compound  space group  case  experiment  theory  result
FeIn2Ga2O6N  P63mc  -  -  r²SCAN+U  heat of formation -1.68 eV per atom
hexagonal CdGaAsO  P6$_{3}$, hexagonal  -  -  r²SCAN+rVV10  net magnetization 0.00 μ_B/atom
orthorhombic Si$_{3}$BP$_{5}$  P222, orthorhombic  -  -  r²SCAN+rVV10  net magnetization 0.00 μ_B/atom
cubic Nb$_{3}$Fe$_{2}$CoB  Fd$\bar{3}$m, cubic  -  -  DFT-r2SCAN  net magnetization 0.86 μ_B/atom
rhombohedral Ba$_{3}$B$_{2}$Se$_{6}$  R$\bar{3}$c, rhombohedral  -  -  DFT-r2SCAN  calculated density 4.50 g/cc; energy above the convex hull of competing phases 26 meV atom⁻¹; E$_{coh}$ per atom 4.48 eV per atom
rhombohedral NiTe$_{3}$  R$\bar{3}$, rhombohedral  -  -  r²SCAN+rVV10  heat of formation -0.10 eV per atom
monoclinic BaIrTe$_{3}$  P2$_{1}$/c, monoclinic  -  -  DFT-r2SCAN  heat of formation -0.99 eV per atom
monoclinic SrGaS$_{3}$  C2, monoclinic  -  -  DFT-r2SCAN  volume 23.9 Å^3/atom
Sc24Ru12Cd5Zn7  P4mm  -  -  r²SCAN+rVV10  rigidity modulus 48 GPa; Young's modulus of elasticity 126 GPa
hexagonal CrB$_{2}$  P6$_{3}$/mmc, hexagonal  -  CrB2 (hexagonal, P6/mmm): formation enthalpy -30 kcal/mol  DFT-r2SCAN  heat of formation -0.34 eV per atom
trigonal In$_{2}$Ge$_{3}$  P$\bar{3}$, trigonal  no spin  -  DFT-r2SCAN  volume 24.7 Å^3/atom
orthorhombic Fe$_{2}$As  Pmmn, orthorhombic  -  -  r²SCAN+rVV10  heat of formation -0.05 eV per atom